First-principles data

Crystal & Space group & Theory & DOS at the Fermi level [per eV per atom] \\
\hline
V$_{3}$W$_{3}$Mo$_{2}$ & Immm & r2SCAN & 0.50 \\
BaSr4Al9 & R-3m & r2SCAN & 0.42 \\